SrTa3O4 (C2/m) by r²SCAN => ΔE_f -2.5 eV per atom
CuGa₃O₆ (Cm) by r²SCAN => ΔE_f -1.7 eV per atom
AlHfVO₆ (P2₁/c) by r²SCAN => ΔE_f -3.1 eV per atom
LaTa₂NbN₆ (P-1) by r²SCAN => ΔE_f -1.4 eV per atom
GaNbSbO₅ (C2) by r2SCAN+rVV10 => ΔE_f -2.2 eV per atom
K7Ti7SbTe13 (R3) by r²SCAN => ΔE_f -1.0 eV per atom
SnSe (P213) by vdW-DF3-opt2 => ΔE_f -0.4 eV per atom [measured: SnSe (Pnma): formation enthalpy -21.5 kcal/mol (298 K)]
Ag2CuF6 (Pnnn) by r²SCAN => ΔE_f -1.5 eV per atom
Ni₂VO₄ (I4₁/amd) by r2SCAN+U => ΔE_f -1.8 eV per atom
LiCuMgCrO₄ (P2/m) by r2SCAN+U => ΔE_f -2.1 eV per atom
Cu₃TaO₄ (P-1) by r²SCAN => ΔE_f -1.6 eV per atom
YScVFe₃ (P6₃mc) by r²SCAN => ΔE_f 0.0 eV per atom
ScTiSbO₆ (P2₁2₁2) by r2SCAN+rVV10 => ΔE_f -2.9 eV per atom
Cs2MnVSe4 (P4222) by r2SCAN+rVV10 => ΔE_f -1.2 eV per atom
ZrTa₂C₂ (R3m) by r²SCAN => ΔE_f -0.7 eV per atom
Cu₂NiO₂ (C2/c) by r2SCAN+U => ΔE_f -0.7 eV per atom
YCoMnF₇ (P2₁/c) by r2SCAN+U => ΔE_f -3.4 eV per atom
Mo₉Si (P-1) by r²SCAN => ΔE_f -0.1 eV per atom
Bi2ZrSnS6 (P21/m) by r2SCAN+rVV10 => ΔE_f -0.8 eV per atom
ordered Sc₀.₇₅In₀.₂₅N (R-3m) by r²SCAN => ΔE_f -1.6 eV per atom
SrLaFeTiSiN₃ (P4/nmm) by GGA-PBEsol => ΔE_f -1.3 eV per atom
Ca₂WAl (P4/nmm) by r²SCAN => ΔE_f 0.2 eV per atom
half-Heusler ZrNiGe by r²SCAN => ΔE_f -0.9 eV per atom
La₁₆Ti₁₁ReO₄₈ (R-3) by r2SCAN+U => ΔE_f -3.6 eV per atom